A La dopant on a Ca site (La_Ca) in Sr6CaHf(BO3)6 (R-3, rhombohedral) (growth conditions most conducive to defect formation) was studied in r²SCAN with HSE06 band edges (remark: further charges may be stable), where its defect formation energy at mid-gap equals -0.27 eV.
A N dopant on a S site (N_S) in K2Au2SnS4 (P-1, triclinic) (most favourable growth environment for this defect, position 2i, (x, y, z) = (0.28, 0.41, 0.78)) was studied in r²SCAN+rVV10 with HSE06 band edges, where its defect formation energy at mid-gap equals 3.50 eV.
An Al dopant on a Zn site (Al_Zn) in AgCuZnSiTe4 (I-4, tetragonal) (growth conditions most conducive to defect formation) was studied in r²SCAN+rVV10 with HSE06 band edges (remark: further charges may be stable), where its defect formation energy at mid-gap equals 0.82 eV.
Within r²SCAN with HSE06 band edges, a Cl dopant on an O site (Cl_O) in double perovskite Ca3TeO6 (4e site, x = 0.26, y = 0.73, z = 0.43, in the growth limit that most favours the defect) is found to have a defect formation energy at mid-gap of 2.25 eV.
Within r²SCAN+rVV10 with HSE06 band edges, an O dopant on a N site (O_N) in C2H9BKN (P21/c, monoclinic) (chemical potential limit: equilibrium with host decomposition phases) is found to have a defect formation energy at mid-gap of 1.89 eV.
Within r²SCAN+rVV10 with HSE06 band edges, a N dopant on a Te site (N_Te) in Cu2CdGeTe2Se2 (C2, monoclinic) (growth conditions most conducive to defect formation) is found to have a defect formation energy at mid-gap of 2.70 eV.
Within r²SCAN+rVV10 with HSE06 band edges, a Co dopant on a Sb site (Co_Sb) in orthorhombic Sb2Se3 (4c site (0.36, 0.25, 0.96), most favorable growth conditions for this defect) is found to have a defect formation energy at mid-gap of 0.97 eV.
A missing O atom (v_O) in TiGe2O6 (C2/c, monoclinic) (Wyckoff position 8f (0.13, 0.52, 0.44), at the chemical potential limit most favorable to the defect) was studied in r²SCAN with HSE06 band edges, where its defect formation energy at mid-gap equals -0.19 eV.